Relaxed structures from a DFT study of In on Al's site near the interface of amorphous Al2O3 on amorphous In3GaZn2O8

They can include metastable forms and reference structures, such as a clean host or a free molecule. Learned potentials proposed many of the starting structures, and made any amorphous part.

A periodic cell (Al103Ga20In61O316Zn40), relaxed in HSE06:
540
Lattice="11 11 0 -11 11 0 0 0 26.1985" pbc="T T T"
O 0.327 9.994 0.18
O 0.237 21.011 0.224
O 7.51 9.37 0.253
O -3.375 9.551 0.251
In -2.669 14.488 0.281
In -2.864 3.458 0.454
O 5.498 7.04 0.568
In 2.548 3.698 0.747
O -5.461 7.346 0.741
In 2.624 14.707 0.692
Zn 6.945 11.16 0.801
Zn 3.572 11.26 0.762
Zn -7.204 11.254 0.876
O 6.008 13.946 1.044
O -1.739 5.055 1.081
Ga -5.24 5.503 1.072
In 3.437 7.374 1.136
In -1.571 9.002 1.056
Zn -3.49 11.396 1.113
O -5.046 14.193 1.143
O -1.726 16.071 1.099
Ga -5.267 16.189 1.1
In 3.417 18.481 1.124
O 1.268 18.689 1.147
In -1.614 20.054 1.087
O 1.287 7.677 1.158
In 0.09 5.949 1.432
O 3.914 16.216 1.399
In 0.106 16.968 1.416
O 3.849 5.164 1.478
Zn 0.037 2.325 1.578
O -1.918 13.101 1.649
Zn 0.01 13.313 1.593
O -1.833 2.182 1.701
O 3.259 9.595 1.738
O -7.717 9.612 1.824
Zn 1.319 9.665 1.946
Zn -9.66 9.811 1.896
O 3.297 12.955 1.911
O -7.676 12.997 1.988
O 1.018 3.893 2.295
O -5.055 11.176 2.316
O 1.043 14.838 2.28
O -1.536 7.433 2.402
O 5.854 11.038 2.432
O -1.552 18.441 2.397
O -2.147 10.473 2.544
O 8.842 10.446 2.597
O 0.846 11.72 2.576
O -10.143 11.752 2.609
O -4.459 5.649 2.781
Zn -2.515 5.653 2.751
In -5.63 13.117 2.782
In 5.365 13.05 2.754
O -4.474 16.639 2.781
Zn -2.537 16.682 2.753
O -7.123 7.186 3.18
O 3.921 7.225 3.175
Zn 4.14 16.124 3.42
Zn -2.11 2.647 3.535
Zn 4.139 5.141 3.473
Ga -0.689 11.019 3.538
Ga 10.313 11.023 3.53
Ga -8.647 12.482 3.51
Ga 2.334 12.486 3.471
Zn -2.136 13.66 3.502
O 0.573 6.441 3.62
O 0.227 9.38 3.638
In 4.269 9.405 3.575
O 0.552 17.415 3.596
O 0.251 20.388 3.627
In -6.808 9.326 3.674
O 7.166 12.907 3.942
O -3.833 12.918 3.976
O -1.568 15.418 4.029
O -1.561 4.431 4.059
Ga -0.794 7.676 4.116
O 4.759 14.452 4.138
Ga -0.793 18.684 4.096
O -4.888 8.906 4.194
O 6.13 8.889 4.235
In -3.79 10.675 4.182
In 7.258 10.653 4.167
O -6.238 14.479 4.213
In 0.648 4.372 4.332
Zn 2.315 7.051 4.318
O -7.477 11.273 4.322
O 3.519 11.297 4.285
In 0.639 15.346 4.306
Zn 2.276 18.016 4.319
O -0.965 1.428 4.63
In -4.555 6.878 4.604
In 6.436 6.867 4.613
O -0.973 12.45 4.595
O 2.661 16.185 4.819
O 1.781 2.53 4.916
O 2.663 5.218 4.856
O 1.771 13.511 4.896
O -2.457 7.116 4.998
O -2.451 18.087 4.995
O 2.934 8.658 5.232
O -8.105 8.609 5.272
Zn 1.181 9.44 5.392
Zn 1.154 20.451 5.388
O 8.826 10.134 5.608
O -2.175 10.153 5.559
In -4.693 13.858 5.639
In 6.31 13.854 5.595
O -4.14 4.966 5.685
O -4.135 15.968 5.709
O -0.165 8.056 5.898
O -0.161 19.039 5.879
O -4.663 11.463 6.013
Zn 4.331 11.485 6.038
O 6.352 11.469 5.998
In -2.035 4.92 6.086
Zn -6.686 11.48 6.075
In -2.031 15.935 6.063
In 3.093 14.849 6.244
In 3.104 3.854 6.262
O 0.118 4.819 6.305
O -5.834 6.914 6.268
O 5.143 6.888 6.274
O 0.119 15.817 6.279
In -1.844 12.024 6.482
In 9.152 12.012 6.502
Zn 1.17 12.543 6.543
Zn 1.158 1.555 6.553
O -6.489 13.362 6.633
O 4.516 13.375 6.601
O -2.898 2.914 6.756
In -2.111 8.378 6.831
O -2.891 13.912 6.763
In -2.108 19.365 6.838
O -9.843 10.62 6.874
O 1.14 10.615 6.871
Zn 0.371 6.539 7.081
In -7.122 8.204 7.147
In 3.888 8.227 7.12
Zn 0.372 17.533 7.072
Zn -5.146 5.437 7.311
Zn -5.147 16.439 7.334
O -0.413 2.026 7.498
O -0.402 13.018 7.485
O -1.659 6.378 7.642
O -6.683 10.239 7.61
O 4.318 10.258 7.59
O -1.649 17.371 7.641
O 2.12 2.785 7.786
O 2.125 13.78 7.769
O 1.781 7.729 7.871
O 1.779 18.72 7.879
O -3.816 8.712 7.952
O 7.173 8.704 7.952
In -4.557 10.727 8.016
In 6.447 10.728 8
O 4.161 4.68 8.102
O 4.157 15.693 8.078
Ga 0.928 9.434 8.232
Ga 0.932 20.434 8.229
O -2.632 11.524 8.397
O 8.364 11.532 8.42
In -6.994 13.501 8.724
In 4.016 13.511 8.701
O -0.821 9.107 8.79
O -0.817 20.09 8.763
O -4.186 4.807 8.924
O -5.042 12.686 8.945
O 5.96 12.694 8.93
In -3.222 13.747 8.86
In 7.775 13.759 8.856
O -4.185 15.791 8.939
In 0.358 2.981 9.126
In 0.364 13.98 9.114
O -6.613 7.976 9.222
O 4.374 7.997 9.215
Zn -2.371 5.573 9.263
Zn -2.37 16.564 9.256
O -1.573 3.82 9.728
O -1.566 14.812 9.715
Zn 2.256 7.49 9.822
In -4.443 8.107 9.849
O -9.167 9.608 9.839
O 1.833 9.62 9.835
In 3.971 10.068 9.842
Zn 2.235 18.498 9.835
In 6.551 8.119 9.853
In -7.027 10.054 9.861
O -7.701 12.006 9.978
O 3.305 12.023 9.964
In 4.784 16.22 10.042
In 4.793 5.197 10.065
O -4.913 10.129 10.166
O 6.083 10.146 10.154
In -1.732 11.078 10.196
In 9.252 11.101 10.226
O -0.099 1.268 10.328
O -0.102 12.273 10.324
Ga -0.877 19.046 10.331
O 1.772 3.766 10.415
O -2.514 7.181 10.414
Ga -0.869 8.046 10.354
O 1.79 14.77 10.39
O -2.519 18.18 10.397
O 0.505 6.908 10.649
O 0.489 17.901 10.64
Zn -9.447 11.416 10.67
Zn 1.559 11.428 10.655
O -6.419 14.245 10.727
O 4.59 14.264 10.703
Zn -5.054 12.638 10.942
O -3.032 12.666 10.89
Zn 5.938 12.654 10.927
O 7.958 12.69 10.906
O 3.187 6.312 11.062
O -5.02 6.507 11.142
O 5.983 6.508 11.141
O 3.182 17.323 11.06
O -1.182 9.509 11.525
O -1.178 20.51 11.507
Ga -8.052 13.826 11.589
Ga 2.966 13.835 11.573
In 1.391 16.335 11.848
In -1.816 2.996 11.914
In 1.383 5.338 11.873
In -1.803 13.973 11.889
O -7.277 9.53 12.019
O 3.712 9.544 12.005
Zn -3.175 6.438 12.177
Zn -3.158 17.416 12.152
In -6.536 7.477 12.307
In 4.465 7.493 12.288
O -8.903 12.347 12.312
O 2.101 12.362 12.292
O -0.169 15 12.427
O -0.187 4.02 12.471
O -3.065 4.576 12.642
O -3.065 15.551 12.602
O 6.203 8.568 12.717
O -5.645 12.212 12.704
O 5.331 12.24 12.691
O -4.795 8.534 12.759
Zn -5.489 10.325 12.826
Zn 5.496 10.352 12.802
O 2.898 15.156 12.847
O 2.878 4.148 12.861
O -0.977 1.421 13.299
Ga -1.106 8.985 13.317
O -0.977 12.421 13.301
Ga -1.078 19.978 13.295
O -2.327 7.602 13.528
O -2.316 18.604 13.491
Ga 0.842 1.463 13.614
In 2.439 9.461 13.642
Ga 0.842 12.476 13.585
O 0.598 8.407 13.75
In -8.537 9.468 13.669
O 0.625 19.403 13.725
O 0.863 5.696 14.034
O 3.382 7.547 13.993
O 0.873 16.697 13.993
O 3.394 18.543 14.023
Al -0.049 15.242 14.149
Al -0.055 4.237 14.2
Ga -5.087 13.039 14.219
Ga 5.904 13.059 14.204
O -5.32 14.883 14.243
Al -3.494 4.239 14.318
O 5.671 14.902 14.266
Al -3.483 15.225 14.284
Zn 3.85 4.467 14.389
Zn 3.837 15.492 14.396
O 1.348 10.99 14.545
O -3.282 13.427 14.452
O 7.71 13.437 14.453
In -3.889 8.528 14.63
In 7.13 8.552 14.574
O -9.656 10.972 14.572
O -4.651 10.479 14.706
O 6.385 10.51 14.667
O 0.943 13.914 14.726
O 0.932 2.895 14.758
O -1.604 9.955 14.832
O 9.44 9.959 14.809
Al 0.753 18.112 14.94
Al 0.721 7.119 14.967
O -1.562 15.517 15.013
O -1.57 4.507 15.087
In -1.847 12.105 15.215
In 9.149 12.102 15.207
O -3.724 16.715 15.343
O -3.734 5.723 15.388
O -7.949 9.4 15.734
O 3.057 9.415 15.7
Al 3.632 7.662 15.831
O -0.796 18.283 15.84
O 4.048 5.801 15.892
O -0.817 7.287 15.884
Al -7.371 7.66 15.874
O 5.622 7.716 15.911
O -5.732 12.601 15.945
O 5.257 12.603 15.931
O 4.041 16.798 15.927
Al -2.029 16.994 15.925
Al -2.046 5.996 15.988
O -5.394 7.707 15.973
O 1.913 6.912 16.216
Al 1.825 10.569 16.245
O 1.911 17.902 16.22
O 3.02 3.554 16.27
Al -1.259 8.998 16.323
Al -9.184 10.546 16.283
Al -4.844 11.091 16.325
Al 6.174 11.11 16.289
O 3.014 14.56 16.282
Al -1.22 19.992 16.292
Al -5.247 5.889 16.424
Al 5.767 5.894 16.378
Al 1.213 2.659 16.534
Al 1.226 13.682 16.486
O 8.084 8.516 16.586
O -0.632 2.091 16.683
Al 2.37 5.213 16.67
O -2.944 8.504 16.652
O -0.607 13.105 16.673
Al 2.375 16.224 16.713
O -3.155 11.439 16.799
O 7.85 11.441 16.796
O 0.275 9.779 16.902
O -8.948 12.162 16.886
O 2.057 12.187 16.868
O 0.635 4.354 17.006
Al -6.452 13.906 16.956
Al 4.545 13.899 16.955
O 0.656 15.348 17.035
O 0.283 20.749 16.964
O -5.258 15.228 17.221
O 5.725 15.214 17.238
Al -1.248 3.609 17.383
Al 6.539 8.328 17.444
O -5.514 9.88 17.414
O 5.496 9.892 17.361
Al -1.203 14.621 17.396
Al -4.49 8.307 17.525
O -2.089 16.204 17.509
O -2.134 5.199 17.569
O 3.839 7.806 17.805
O -2.944 13.934 17.828
O 8.027 13.929 17.838
O -7.155 7.8 17.895
O -4.357 17.473 17.92
O -4.409 6.445 17.996
Al -3.759 4.495 18.139
Al -3.715 15.512 18.086
O -8.407 10.304 18.242
O 2.58 10.308 18.188
Al 4.075 9.455 18.29
Al -3.078 12.28 18.347
O 2.513 5.352 18.419
Al -6.915 9.452 18.386
Al 7.941 12.272 18.353
O -6.804 13.075 18.442
O 4.211 13.073 18.456
O 2.544 16.345 18.463
Al 0.804 9.678 18.631
Al -8.473 12.176 18.734
Al 2.545 12.182 18.696
Al 0.841 20.695 18.721
O 1.421 2.633 18.76
Al 2.642 7.034 18.84
O 1.432 13.614 18.818
Al 1.04 4.437 19.031
Al 2.699 18.005 18.973
O 1.271 8.06 19.094
O -4.535 11.659 19.143
Al 1.113 15.412 19.107
O -0.796 3.545 19.168
O 6.849 8.634 19.183
O -0.887 9.153 19.22
O 6.477 11.674 19.154
O -0.784 14.547 19.185
O 1.33 19.058 19.182
O -4.254 8.587 19.287
O -0.823 20.175 19.344
O -0.03 5.834 19.358
O -1.671 11.947 19.377
O 9.34 11.961 19.396
O 0.062 16.807 19.489
Al -0.085 1.91 19.568
O 0.781 11.239 19.55
O -10.2 11.28 19.601
Al -0.106 12.899 19.556
Al -3.75 17.916 19.624
Al -3.837 6.857 19.73
O -3.48 15.846 19.828
O -3.547 4.806 19.89
Al -1.608 5.109 19.91
Al -0.378 7.499 19.871
Al -5.919 12.634 19.945
Al -0.32 18.509 19.931
O -2.121 6.883 20.037
Al 5.084 12.624 19.973
Al -1.558 16.103 19.954
O -2.054 17.881 20.015
O 4.516 9.435 20.078
O -6.491 9.475 20.192
Al 6.384 10.066 20.234
Al -1.523 10.403 20.246
Al -4.639 10.098 20.319
Al 9.527 10.455 20.317
O 3.352 6.917 20.44
O -7.627 11.979 20.414
O 3.322 11.954 20.392
O 3.429 17.829 20.565
O 1.707 4.432 20.828
O 5.939 6.533 20.754
O -5.089 14.003 20.843
O 1.855 15.348 20.916
O -5.084 6.453 20.957
O 7.976 10.251 21.047
O 5.899 13.885 21.023
O -3.02 10.227 21.059
Al 4.777 7.835 21.188
Al -4.877 15.795 21.2
O 0.481 2.001 21.288
Al -6.201 7.85 21.324
O 5.543 11.423 21.349
O 0.46 12.912 21.287
Al 3.808 10.566 21.421
Al 0.982 11.187 21.437
O -5.351 11.561 21.4
Al 6.115 15.686 21.396
Al 2.892 5.575 21.472
O 2.128 9.811 21.539
Al -7.249 10.602 21.511
O -1.234 4.698 21.587
O 0.158 7.449 21.58
O -8.94 9.905 21.612
O -1.163 15.643 21.62
O -0.559 10.392 21.699
Al -10.025 11.322 21.691
Al 2.931 16.555 21.679
O 0.129 18.511 21.651
O 10.406 10.526 21.835
O 6.097 8.854 21.889
O 4.407 4.817 21.953
O -4.874 8.881 21.998
Al 1.358 3.242 22.094
Al 1.387 14.119 22.09
Al -4.602 12.996 22.248
O 4.329 15.615 22.278
Al 1.722 8.128 22.36
Al 6.497 12.672 22.354
Al 1.678 19.232 22.423
Al 0.053 5.779 22.474
Al 0.091 16.796 22.507
O 3.645 8.078 22.611
O -7.405 8.25 22.634
Al -3.423 9.564 22.633
Al 7.486 9.586 22.594
O 8.155 13.296 22.728
O 1.863 6.263 22.758
O -2.901 13.305 22.753
O -3.828 15.91 22.759
O 1.84 17.354 22.811
O -3.861 4.878 22.93
O 2.863 3.004 22.956
Al -2.171 4.189 23.015
O 2.754 13.393 23.018
Al -2.178 15.132 22.987
O -6.912 10.946 23.237
O 0.462 4.083 23.322
O 3.942 10.852 23.252
O 0.659 15.074 23.334
O -1.994 8.867 23.404
O 8.86 8.862 23.448
Al -0.521 9.957 23.387
O 1.006 11.375 23.416
O 6.896 10.994 23.524
O -9.846 11.704 23.503
Al -0.705 20.932 23.457
Al 4.124 14.392 23.552
Al -6.798 15.026 23.577
O -1.295 5.898 23.708
O -3.908 10.976 23.669
O 5.563 13.38 23.713
O -5.455 13.743 23.653
O -1.244 16.93 23.69
O 0.768 8.765 23.845
Al 2.639 11.822 23.869
O 0.689 19.899 23.888
O 4.784 5.904 24.189
Al 4.057 7.56 24.217
Al -2.644 12.242 24.191
Al -4.473 16.637 24.24
Al -4.485 5.808 24.335
O -6.069 6.407 24.25
Al -6.918 7.891 24.27
Al 5.338 10.555 24.288
Al -5.564 10.736 24.324
In -7.952 12.409 24.253
Al 8.643 12.6 24.292
Al -1.82 7.386 24.394
Al -1.859 18.353 24.396
O -1.195 11.261 24.517
O 9.843 11.308 24.538
O -1.63 14.502 24.609
O -1.694 3.368 24.66
O 5.297 8.83 24.739
O -3.566 18.044 24.796
O -3.514 7.225 24.854
O -5.696 9.094 24.888
Al 0.057 3.808 24.99
Al 0.107 14.791 24.959
Al -10.402 11.55 25.286
Al 0.496 11.54 25.321
O 3.983 14.255 25.333
O -7.1 14.354 25.337
O 2.761 7.814 25.352
O 2.731 19.026 25.37
O 2.315 11.551 25.538
Al 0.986 8.313 25.605
O -5.988 11.884 25.61
O 7.453 12.681 25.605
O -3.568 12.759 25.63
Al 5.612 13.311 25.576
Al -5.321 13.619 25.561
O -4.379 15.535 25.592
Al 0.935 19.401 25.637
O 0.487 2.286 25.832
O -4.336 4.817 25.786
O -0.763 7.696 25.758
Al 6.484 8.123 25.847
O 5.15 11.528 25.772
O 0.386 13.245 25.842
O -0.828 18.733 25.759
Al -4.473 8.325 25.892
O -8.708 11.432 25.867
O 1.011 4.899 25.998
O 1.043 15.859 26.009
